Simulation summary

Compound & Space group & Functional & Result \\
\hline
ZrRhSi & #62 & r²SCAN & ρ 7.69 g/cm^3; decomposition energy (negative if stable) -83 meV atom⁻¹; cohesive energy 6.43 eV/atom; DOS at the Fermi level 0.61 per eV per atom \\
CsNiAuF6 & #119 & r2SCAN+U & ρ 5.11 g/cm^3 \\